Computed values

Crystal	Space group	Functional	Result
In₃IrMgLa	No. 51	r2SCAN meta-GGA	Vzz(Ir) 6.25 ×10²¹ V/m²; iridium electric field gradient (EFG) asymmetry parameter 0.23; magnitude of CQ(Ir) 123 MHz; max. NQR freq. (Ir) 62.2 MHz
HgSiF₆	No. 148	r2SCAN meta-GGA	Vzz(Hg) -0.31 ×10²¹ V/m²; mercury electric field gradient (EFG) asymmetry parameter 0.00; magnitude of CQ(Hg) 2.92 MHz; max. NQR freq. (Hg) 1.46 MHz; Vzz(Si) -0.075 ×10²¹ V/m²
Hg₂Rb₃F₉	No. 164	r2SCAN meta-GGA	Vzz(Hg) 6.78 ×10²¹ V/m²; mercury electric field gradient (EFG) asymmetry parameter 0.39; magnitude of CQ(Hg) 63.4 MHz; max. NQR freq. (Hg) 32.5 MHz
La2CuCoO6	P21/c	r²SCAN+U	Vzz(La) -9.21 ×10²¹ V/m²; lanthanum electric field gradient (EFG) asymmetry parameter 0.13; magnitude of CQ(La) 45.9 MHz; max. NQR freq. (La) 9.82 MHz; Vzz(Cu) -1.29 ×10²¹ V/m²; copper electric field gradient (EFG) asymmetry parameter 0.26
ZnPt₂Mg₄	No. 166	r2SCAN meta-GGA	Vzz(Pt) 2.01 ×10²¹ V/m²; platinum electric field gradient (EFG) asymmetry parameter 0.00
Cu₅Pt	No. 12	r2SCAN meta-GGA	Vzz(Pt) -4.61 ×10²¹ V/m²; platinum electric field gradient (EFG) asymmetry parameter 0.30
MoNiIr	Imm2	r2SCAN meta-GGA	Vzz(Ir) 9.86 ×10²¹ V/m²; iridium electric field gradient (EFG) asymmetry parameter 0.47; magnitude of CQ(Ir) 195 MHz; max. NQR freq. (Ir) 101 MHz
CuPt₆La₂B	No. 166	r2SCAN meta-GGA	Vzz(Pt) -29.1 ×10²¹ V/m²; platinum electric field gradient (EFG) asymmetry parameter 0.38
HgMgBaF₆	No. 74	r2SCAN meta-GGA	Vzz(Hg) -10.1 ×10²¹ V/m²; mercury electric field gradient (EFG) asymmetry parameter 0.53; magnitude of CQ(Hg) 94.9 MHz; max. NQR freq. (Hg) 49.6 MHz
ScAuAs₂O₇	No. 5	r2SCAN meta-GGA	Vzz(Au) -24.7 ×10²¹ V/m²; gold electric field gradient (EFG) asymmetry parameter 0.17; magnitude of CQ(Au) 327 MHz; max. NQR freq. (Au) 164 MHz
La2PtAg	P21/m	r2SCAN meta-GGA	Vzz(Pt) 12.1 ×10²¹ V/m²; platinum electric field gradient (EFG) asymmetry parameter 0.53
Ir₂FeMn	No. 123	r2SCAN meta-GGA	Vzz(Ir) 14.2 ×10²¹ V/m²; iridium electric field gradient (EFG) asymmetry parameter 0.41; magnitude of CQ(Ir) 280 MHz; max. NQR freq. (Ir) 144 MHz